Formula	Space group	System	Functional	Result
YPdAl	Pnma	(001) surface, 3.8 Å film	PBEsol	D(E) averaged from about 0.2 eV below to about 0.2 eV above E_F 0.840 states/eV per atom
monoclinic aluminum orthoniobate	-	-	HSE06	theoretical band gap E_g 5.23 eV
1T-titanium(IV) selenide	-	Ge(Ti), 1 in 9	rVV10	D(E) averaged from about 0.4 eV below to about 0.4 eV above E_F 0.364 states/eV per atom
VMoPtNi	Pmmm, no. 47	Nb(V), 1 in 8	r2SCAN	lattice parameter a 3.633 angstrom; lattice constant b 3.774 angstrom; unit-cell edge length c 3.963 angstrom; mean dopant-site bond length (CN = 12) 2.723 angstrom; relative change in volume per atom 1.139 %
hexagonal tungsten silicide	-	S(Si), 16.7% S	r2SCAN	lattice parameter a 4.591 angstrom; unit-cell edge length c 6.693 angstrom; mean dopant-site bond length (CN = 10) 2.660 angstrom; relative change in volume per atom 2.631 %
Ir3CuZn4	I4/mmm	(100) surface, 4.2 Å film	HSE06	theoretical band gap E_g 0.00 eV
GeAl₂O₄	Ama2, no. 40	Al(Ge) (q = 0), 42-atom cell	Hartree-Fock	theoretical width of the largest electronic gap close to E_F 9.869 eV; theoretical electronic gap between occupied and empty levels 9.869 eV
Fe6Co2N	I4/mmm	-	MACE-MPA-0 (machine-learned potential)	average volume per atom 11.0 Å^3/atom
Cd₂Zn₃SSe₄	R3m, no. 160	Mg(Cd) (next to 3 S and 1 Se), 1 in 8	SOGGA	substitution energy -1.43 eV
pyrite platinum dinitride	-	Ir(Pt), 1 in 8	HSE06	substitution energy 0.46 eV
KTiS₂	R3m, no. 160	-	r2SCAN	D(E) averaged from about 0.2 eV below to about 0.2 eV above E_F 0.736 states/eV per atom; mean Fermi velocity ⟨v_F⟩ 2.692 10⁵ m/s
Zn₂GeTe₄ (101) surface	I4̄2m, no. 121	10.6 Å film	PET-OMAD-S (machine-learned potential)	surface energy γ 0.28 J/m²